DFT results

Crystal, Space group, Case, Method, Calculated E_gap [eV]
CuPt₄, I4/m, (001) plane strained biaxially by -0.8%, DFT-HSE06, 0.00
CoPdGe₂Si₂, R-3m, -, DFT-r2SCAN, 0.00